Computed values

Q: What does RPBE give for orthorhombic TiSi in Cmmm ((010) in-plane biaxial strain of +3%)?
A: The volume is 15.0 Å³ per atom.

Task: estimate the PBEsol result for tetragonal PtMn₃O in P4̄m2 (+1.6% [110] uniaxial strain).
Answer: uniaxial stress, positive in tension 2.870 GPa

Task: estimate the PBE result for L12 NiFe₃ in Pm3̄m.
Answer: net magnetic moment 2.07 μB per atom

Q: What does LDA give for tetragonal SnGe₃ in P4̄m2?
A: The lowest optical phonon at the zone centre (negative if imaginary) is 64.55 cm⁻¹.